With PBEsol, we obtain for a 2-atom Ru cluster on graphene (lowest form found, unreacted with the surface) (remark: the same calculation in r2SCAN+rVV10 missed its lab check) an island binding energy per atom with respect to well-separated adatoms (> 0 if bound) of 0.78 eV, a binding energy of one atom to the rest of the adsorbed cluster, relative to an isolated adatom (positive if bound) of 1.55 eV, an energy per atom above the bulk-metal reference of 4.66 eV and an E<sub>b</sub> = (E<sub>slab</sub> + n E<sub>atom</sub> − E<sub>cluster</sub>/slab)/n of 3.11 eV. With PBEsol, we obtain for a 3-atom Au cluster on Ru(0001), with a full layer of H in fcc hollows (lowest form found, unreacted with the surface) (remark: the same calculation in r2SCAN+rVV10 missed its lab check; rests on an intact structure that is metastable against reacting with the surface) an island binding energy per atom with respect to well-separated adatoms (> 0 if bound) of 0.55 eV and a binding energy of one atom to the rest of the adsorbed cluster, relative to an isolated adatom (positive if bound) of 1.53 eV. Calculations on a 3-atom Mo cluster on the bare GaAs(110) surface (lowest form found, including any reaction with the surface) with rev-vdW-DF2 (remark: the same calculation in r2SCAN+rVV10 missed its lab check; it reacts with the surface, and a lower structure may well be missing) yield an island binding energy per atom with respect to well-separated adatoms (> 0 if bound) of 1.47 eV, an energy per atom above the bulk-metal reference of 1.86 eV and an E<sub>b</sub> = (E<sub>slab</sub> + n E<sub>atom</sub> − E<sub>cluster</sub>/slab)/n of 4.90 eV. With HSE06+D3(BJ)//r2SCAN+rVV10, we obtain for a 2-atom Ir cluster on Si(100)-(2×1), with one F on each dimer atom (lowest form found, including any reaction with the surface) (remark: the same calculation in r2SCAN+rVV10 missed its lab check; an atom lies within the surface; it reacts with the surface, and a lower structure may well be missing) an island binding energy per atom with respect to well-separated adatoms (> 0 if bound) of 0.28 eV and an E<sub>b</sub> = (E<sub>slab</sub> + n E<sub>atom</sub> − E<sub>cluster</sub>/slab)/n of 5.93 eV. With rev-vdW-DF2, we obtain for a 2-atom Rh cluster on fluorinated α-Al2O3(0001), with 15.3 bridging F per nm² (lowest form found, unreacted with the surface) (remark: the same calculation in r2SCAN+rVV10 missed its lab check) an island binding energy per atom with respect to well-separated adatoms (> 0 if bound) of 1.71 eV, a binding energy of one atom to the rest of the adsorbed cluster, relative to an isolated adatom (positive if bound) of 3.41 eV, an energy per atom above the bulk-metal reference of 4.28 eV and an E<sub>b</sub> = (E<sub>slab</sub> + n E<sub>atom</sub> − E<sub>cluster</sub>/slab)/n of 1.83 eV. Calculations on a 5-atom Mo cluster on hydroxylated monoclinic HfO2(-111), with 2.3 terminal OH and 2.3 bridging OH per nm² (lowest form found, unreacted with the surface) with r2SCAN+rVV10 (remark: this method missed its lab check; rests on an intact structure that is metastable against reacting with the surface) yield an island binding energy per atom with respect to well-separated adatoms (> 0 if bound) of 2.07 eV, a binding energy of one atom to the rest of the adsorbed cluster, relative to an isolated adatom (positive if bound) of 2.74 eV, an energy per atom above the bulk-metal reference of 2.60 eV, an E<sub>b</sub> = (E<sub>slab</sub> + n E<sub>atom</sub> − E<sub>cluster</sub>/slab)/n of 3.39 eV and an E<sub>frag</sub> (3 + 2 atoms, fragments adsorbed) of 3.14 eV. Calculations on a 2-atom Ag cluster on the bare AlN(10-10) surface (lowest form found, unreacted with the surface) with r2SCAN+rVV10 (remark: this method missed its lab check) yield an island binding energy per atom with respect to well-separated adatoms (> 0 if bound) of 0.59 eV, a binding energy of one atom to the rest of the adsorbed cluster, relative to an isolated adatom (positive if bound) of 1.18 eV, an energy per atom above the bulk-metal reference of 0.90 eV and an E<sub>b</sub> = (E<sub>slab</sub> + n E<sub>atom</sub> − E<sub>cluster</sub>/slab)/n of 2.27 eV. With r2SCAN+rVV10, we obtain for a 5-atom Co cluster on bare β-Mo<sub>2</sub>N(001) (lowest form found, unreacted with the surface) (remark: this method missed its lab check; rests on an intact structure that is metastable against reacting with the surface; the slab's magnetism may be an artefact) an island binding energy per atom with respect to well-separated adatoms (> 0 if bound) of 0.28 eV, an E<sub>b</sub> = (E<sub>slab</sub> + n E<sub>atom</sub> − E<sub>cluster</sub>/slab)/n of 4.04 eV and an E<sub>frag</sub> (3 + 2 atoms, fragments adsorbed) of 0.76 eV. Calculations on 3-atom antimony cluster on the (111) surface of copper (lowest form found, unreacted with the surface) with PBEsol (remark: the same calculation in r2SCAN+rVV10 missed its lab check) yield an island binding energy per atom with respect to well-separated adatoms (> 0 if bound) of 0.30 eV, a binding energy of one atom to the rest of the adsorbed cluster, relative to an isolated adatom (positive if bound) of 0.55 eV and an E<sub>b</sub> = (E<sub>slab</sub> + n E<sub>atom</sub> − E<sub>cluster</sub>/slab)/n of 3.81 eV. Calculations on a cluster of 4 Ir atoms on TiN(111) where the next N layer is replaced in full by O (lowest form found, unreacted with the surface) with r2SCAN+rVV10 (remark: this method missed its lab check; rests on an intact structure that is metastable against reacting with the surface; an idealized termination) yield an island binding energy per atom with respect to well-separated adatoms (> 0 if bound) of 2.50 eV, a binding energy of one atom to the rest of the adsorbed cluster, relative to an isolated adatom (positive if bound) of 3.58 eV and an E<sub>frag</sub> (2 + 2 atoms, fragments adsorbed) of 4.05 eV. Calculations on a 5-atom Ti cluster on the bare TaC(100) surface (lowest form found, unreacted with the surface) with r2SCAN+rVV10 (remark: this method missed its lab check) yield an island binding energy per atom with respect to well-separated adatoms (> 0 if bound) of 0.89 eV, a binding energy of one atom to the rest of the adsorbed cluster, relative to an isolated adatom (positive if bound) of 0.82 eV, an energy per atom above the bulk-metal reference of 0.42 eV, an E<sub>b</sub> = (E<sub>slab</sub> + n E<sub>atom</sub> − E<sub>cluster</sub>/slab)/n of 4.45 eV and an E<sub>frag</sub> (3 + 2 atoms, fragments adsorbed) of 1.77 eV. With r2SCAN+rVV10, we obtain for 2-atom bismuth cluster on the (0001) surface of cobalt (lowest form found, unreacted with the surface) (remark: this method missed its lab check) an island binding energy per atom with respect to well-separated adatoms (> 0 if bound) of 0.09 eV, a binding energy of one atom to the rest of the adsorbed cluster, relative to an isolated adatom (positive if bound) of 0.18 eV and an E<sub>b</sub> = (E<sub>slab</sub> + n E<sub>atom</sub> − E<sub>cluster</sub>/slab)/n of 3.66 eV. Calculations on Ir ad-cluster of 6 atoms on a freestanding MoS<sub>2</sub> sheet one layer thick, lacking one in 16 of its top S atoms (lowest form found, unreacted with the surface) with rev-vdW-DF2 (remark: the same calculation in r2SCAN+rVV10 missed its lab check; each separated part has a vacancy of its own) yield an island binding energy per atom with respect to well-separated adatoms (> 0 if bound) of -0.13 eV, an E<sub>frag</sub> (4 + 2 atoms, fragments adsorbed) of -0.48 eV and an E<sub>frag</sub> (3 + 3 atoms, fragments adsorbed) of -0.24 eV. With rev-vdW-DF2, we obtain for Au 6-atom cluster on α-cristobalite SiO<sub>2</sub>(101) with 4.9 F per square nanometre (lowest form found, unreacted with the surface) (remark: the same calculation in r2SCAN+rVV10 missed its lab check; the flat form isn't level) an island binding energy per atom with respect to well-separated adatoms (> 0 if bound) of 1.87 eV, a binding energy of one atom to the rest of the adsorbed cluster, relative to an isolated adatom (positive if bound) of 3.06 eV, an energy per atom above the bulk-metal reference of 1.31 eV, an E<sub>b</sub> = (E<sub>slab</sub> + n E<sub>atom</sub> − E<sub>cluster</sub>/slab)/n of 2.06 eV, an E<sub>frag</sub> (4 + 2 atoms, fragments adsorbed) of 2.72 eV and an E<sub>frag</sub> (3 + 3 atoms, fragments adsorbed) of 3.97 eV. With RPBE, we obtain for a 6-atom W cluster on the bare (001) surface of tetragonal, β-Mo<sub>2</sub>N-type W<sub>2</sub>N (lowest form found, unreacted with the surface) (remark: the same calculation in r2SCAN+rVV10 missed its lab check; a larger cell may hold a lower, longer shape; rests on an intact structure that is metastable against reacting with the surface; the surface is metastable, as it has a lower form) an island binding energy per atom with respect to well-separated adatoms (> 0 if bound) of 0.97 eV, a binding energy of one atom to the rest of the adsorbed cluster, relative to an isolated adatom (positive if bound) of 1.29 eV, an energy per atom above the bulk-metal reference of 1.52 eV, an E<sub>b</sub> = (E<sub>slab</sub> + n E<sub>atom</sub> − E<sub>cluster</sub>/slab)/n of 6.14 eV, an E<sub>frag</sub> (4 + 2 atoms, fragments adsorbed) of 2.52 eV and an E<sub>frag</sub> (3 + 3 atoms, fragments adsorbed) of 2.38 eV. With r2SCAN+rVV10, we obtain for a 5-atom Ag cluster on the bare MgO(100) surface (lowest form found, unreacted with the surface) (remark: this method missed its lab check) an island binding energy per atom with respect to well-separated adatoms (> 0 if bound) of 1.05 eV, a binding energy of one atom to the rest of the adsorbed cluster, relative to an isolated adatom (positive if bound) of 1.41 eV, an energy per atom above the bulk-metal reference of 1.37 eV, an E<sub>b</sub> = (E<sub>slab</sub> + n E<sub>atom</sub> − E<sub>cluster</sub>/slab)/n of 1.81 eV and an E<sub>frag</sub> (3 + 2 atoms, fragments adsorbed) of 1.56 eV. With rev-vdW-DF2, we obtain for a 6-atom Ru cluster on monolayer WSe2 (lowest form found, unreacted with the surface) (remark: the same calculation in r2SCAN+rVV10 missed its lab check; its magnetic state differs between methods) an island binding energy per atom with respect to well-separated adatoms (> 0 if bound) of 1.77 eV, a binding energy of one atom to the rest of the adsorbed cluster, relative to an isolated adatom (positive if bound) of 2.22 eV, an energy per atom above the bulk-metal reference of 2.88 eV, an E<sub>b</sub> = (E<sub>slab</sub> + n E<sub>atom</sub> − E<sub>cluster</sub>/slab)/n of 4.28 eV and an E<sub>frag</sub> (3 + 3 atoms, fragments adsorbed) of 4.24 eV. Calculations on a 3-atom Rh cluster on Ge(100)-(2×1), with one H on each dimer atom (lowest form found, including any reaction with the surface) with r2SCAN+rVV10 (remark: this method missed its lab check; it reacts with the surface, and a lower structure may well be missing) yield an island binding energy per atom with respect to well-separated adatoms (> 0 if bound) of 1.12 eV, an energy per atom above the bulk-metal reference of 0.77 eV and an E<sub>b</sub> = (E<sub>slab</sub> + n E<sub>atom</sub> − E<sub>cluster</sub>/slab)/n of 5.02 eV. With RPBE, we obtain for 2-atom nickel cluster on the (111) surface of silver (lowest form found, unreacted with the surface) (remark: the same calculation in r2SCAN+rVV10 missed its lab check) an island binding energy per atom with respect to well-separated adatoms (> 0 if bound) of 0.34 eV, a binding energy of one atom to the rest of the adsorbed cluster, relative to an isolated adatom (positive if bound) of 0.68 eV, an energy per atom above the bulk-metal reference of 1.74 eV and an E<sub>b</sub> = (E<sub>slab</sub> + n E<sub>atom</sub> − E<sub>cluster</sub>/slab)/n of 2.39 eV. Calculations on Ti_4 cluster on an h-BN monolayer (lowest form found, unreacted with the surface) with PBEsol (remark: the same calculation in r2SCAN+rVV10 missed its lab check) yield an island binding energy per atom with respect to well-separated adatoms (> 0 if bound) of 2.29 eV, a binding energy of one atom to the rest of the adsorbed cluster, relative to an isolated adatom (positive if bound) of 2.82 eV, an energy per atom above the bulk-metal reference of 2.41 eV, an E<sub>b</sub> = (E<sub>slab</sub> + n E<sub>atom</sub> − E<sub>cluster</sub>/slab)/n of 3.41 eV and an E<sub>frag</sub> (2 + 2 atoms, fragments adsorbed) of 4.27 eV. With PBEsol, we obtain for a 5-atom Ru cluster on monolayer MoSe2 (lowest form found, unreacted with the surface) (remark: the same calculation in r2SCAN+rVV10 missed its lab check) an island binding energy per atom with respect to well-separated adatoms (> 0 if bound) of 1.41 eV, a binding energy of one atom to the rest of the adsorbed cluster, relative to an isolated adatom (positive if bound) of 1.58 eV, an energy per atom above the bulk-metal reference of 3.02 eV and an E<sub>b</sub> = (E<sub>slab</sub> + n E<sub>atom</sub> − E<sub>cluster</sub>/slab)/n of 4.75 eV. Calculations on a 4-atom Mo cluster on monolayer WS2 (lowest form found, unreacted with the surface) with HSE06+D3(BJ)//r2SCAN+rVV10 (remark: the same calculation in r2SCAN+rVV10 missed its lab check) yield an island binding energy per atom with respect to well-separated adatoms (> 0 if bound) of 1.69 eV, an E<sub>b</sub> = (E<sub>slab</sub> + n E<sub>atom</sub> − E<sub>cluster</sub>/slab)/n of 2.74 eV and an E<sub>frag</sub> (2 + 2 atoms, fragments adsorbed) of 2.81 eV. Calculations on a 5-atom Mo cluster on bare C54-TiSi2(001) (lowest form found, unreacted with the surface) with RPBE (remark: the same calculation in r2SCAN+rVV10 missed its lab check; rests on an intact structure that is metastable against reacting with the surface; the thin slab distorts; the surface is metastable, as it has a lower form) yield an island binding energy per atom with respect to well-separated adatoms (> 0 if bound) of 0.79 eV, a binding energy of one atom to the rest of the adsorbed cluster, relative to an isolated adatom (positive if bound) of 0.81 eV, an energy per atom above the bulk-metal reference of 1.06 eV, an E<sub>b</sub> = (E<sub>slab</sub> + n E<sub>atom</sub> − E<sub>cluster</sub>/slab)/n of 4.60 eV and an E<sub>frag</sub> (3 + 2 atoms, fragments adsorbed) of 1.64 eV. With RPBE, we obtain for 3-atom copper cluster on the (111) surface of aluminum (lowest form found, unreacted with the surface) (remark: the same calculation in r2SCAN+rVV10 missed its lab check) an island binding energy per atom with respect to well-separated adatoms (> 0 if bound) of 0.29 eV, a binding energy of one atom to the rest of the adsorbed cluster, relative to an isolated adatom (positive if bound) of 0.55 eV, an energy per atom above the bulk-metal reference of 0.30 eV and an E<sub>b</sub> = (E<sub>slab</sub> + n E<sub>atom</sub> − E<sub>cluster</sub>/slab)/n of 2.74 eV. With HSE06+D3(BJ)//r2SCAN+rVV10, we obtain for the Co_2 cluster on H-terminated 4H-SiC(0001) (one H per top-layer Si atom) (lowest form found, including any reaction with the surface) (remark: the same calculation in r2SCAN+rVV10 missed its lab check; it reacts with the surface, and a lower structure may well be missing) an island binding energy per atom with respect to well-separated adatoms (> 0 if bound) of 0.22 eV and an E<sub>b</sub> = (E<sub>slab</sub> + n E<sub>atom</sub> − E<sub>cluster</sub>/slab)/n of 1.80 eV. Calculations on a 3-atom Pd cluster on bare NiSi(010), in the setting Pnma, whose b is the shortest axis (lowest form found, including any reaction with the surface) with r2SCAN+rVV10 (remark: this method missed its lab check; may include a change of the surface itself; it reacts with the surface, and a lower structure may well be missing; the thin slab distorts; the surface is metastable, as it has a lower form) yield an island binding energy per atom with respect to well-separated adatoms (> 0 if bound) of 0.11 eV and an E<sub>b</sub> = (E<sub>slab</sub> + n E<sub>atom</sub> − E<sub>cluster</sub>/slab)/n of 5.45 eV. Calculations on 3-atom copper cluster on the (111) surface of iridium (lowest form found, unreacted with the surface) with RPBE (remark: the same calculation in r2SCAN+rVV10 missed its lab check) yield an island binding energy per atom with respect to well-separated adatoms (> 0 if bound) of 0.14 eV, a binding energy of one atom to the rest of the adsorbed cluster, relative to an isolated adatom (positive if bound) of 0.31 eV, an energy per atom above the bulk-metal reference of 0.15 eV and an E<sub>b</sub> = (E<sub>slab</sub> + n E<sub>atom</sub> − E<sub>cluster</sub>/slab)/n of 2.88 eV. Calculations on a 5-atom Al cluster on bare β-Si<sub>3</sub>N<sub>4</sub>(0001) (lowest form found, unreacted with the surface) with PBEsol (remark: the same calculation in r2SCAN+rVV10 missed its lab check; the surface is metastable, as it has a lower form) yield an island binding energy per atom with respect to well-separated adatoms (> 0 if bound) of -0.38 eV, an energy per atom above the bulk-metal reference of -0.69 eV, an E<sub>b</sub> = (E<sub>slab</sub> + n E<sub>atom</sub> − E<sub>cluster</sub>/slab)/n of 4.50 eV and an E<sub>frag</sub> (3 + 2 atoms, fragments adsorbed) of -0.31 eV. Calculations on a 3-atom aluminum cluster adsorbed on θ-TaN(0001) whose next N sites are all filled by NH (lowest form found, unreacted with the surface) with RPBE (remark: the same calculation in r2SCAN+rVV10 missed its lab check; an idealized termination) yield an island binding energy per atom with respect to well-separated adatoms (> 0 if bound) of -0.36 eV, a binding energy of one atom to the rest of the adsorbed cluster, relative to an isolated adatom (positive if bound) of -0.41 eV, an energy per atom above the bulk-metal reference of 0.55 eV and an E<sub>b</sub> = (E<sub>slab</sub> + n E<sub>atom</sub> − E<sub>cluster</sub>/slab)/n of 2.60 eV. With PBEsol, we obtain for Au_5 on clean W-terminated WC(0001) (lowest form found, unreacted with the surface) (remark: the same calculation in r2SCAN+rVV10 missed its lab check; a larger cell may hold a lower, longer shape) an island binding energy per atom with respect to well-separated adatoms (> 0 if bound) of 0.11 eV, a binding energy of one atom to the rest of the adsorbed cluster, relative to an isolated adatom (positive if bound) of 0.19 eV, an energy per atom above the bulk-metal reference of -0.43 eV, an E<sub>b</sub> = (E<sub>slab</sub> + n E<sub>atom</sub> − E<sub>cluster</sub>/slab)/n of 4.16 eV and an E<sub>frag</sub> (3 + 2 atoms, fragments adsorbed) of 0.37 eV. With rev-vdW-DF2, we obtain for ZnO(10-10)-supported Rh_5 (clean surface, wurtzite phase) (lowest form found, unreacted with the surface) (remark: the same calculation in r2SCAN+rVV10 missed its lab check; the flat form isn't level) an island binding energy per atom with respect to well-separated adatoms (> 0 if bound) of 1.59 eV, a binding energy of one atom to the rest of the adsorbed cluster, relative to an isolated adatom (positive if bound) of 2.42 eV, an energy per atom above the bulk-metal reference of 1.98 eV and an E<sub>b</sub> = (E<sub>slab</sub> + n E<sub>atom</sub> − E<sub>cluster</sub>/slab)/n of 4.13 eV. With PBEsol, we obtain for 4-atom nickel cluster on the (0001) surface of titanium (lowest form found, unreacted with the surface) (remark: the same calculation in r2SCAN+rVV10 missed its lab check; the program warned about an electronic state; the slab's magnetism may be an artefact) an island binding energy per atom with respect to well-separated adatoms (> 0 if bound) of 0.15 eV, a binding energy of one atom to the rest of the adsorbed cluster, relative to an isolated adatom (positive if bound) of 0.24 eV, an energy per atom above the bulk-metal reference of -0.29 eV, an E<sub>b</sub> = (E<sub>slab</sub> + n E<sub>atom</sub> − E<sub>cluster</sub>/slab)/n of 5.75 eV and an E<sub>frag</sub> (2 + 2 atoms, fragments adsorbed) of 0.38 eV.